When the gas-phase reaction Fe(CO)4(SMe2) → Fe(CO)3(SMe2) + CO is calculated with a collision-limit estimate on ωB97M-V//PBE0-D3(BJ) (remark: not checked against measurements; unsure, as CCSD(T) disagrees; a ground state's spin is unsure), the upper bound on log10(k∞/s⁻¹) at 200 °C is 7.7, the upper bound on log10(k∞/s⁻¹) at 300 °C is 9.8 and the upper bound on log10(k∞/s⁻¹) at 400 °C is 11.3.